GaAl5In2Te4S4 (No. 8), +3.6% biaxial strain in the (100) plane; rVV10; calculated minimum vertical band gap: 0.180 eV